DFT results

Crystal & Symmetry & Theory & Average nearest-neighbor distance at the 2-coordinate Sb site [Å] \\
\hline
SnCdGe2Sb4 & Cm & PBEsol & 2.699 \\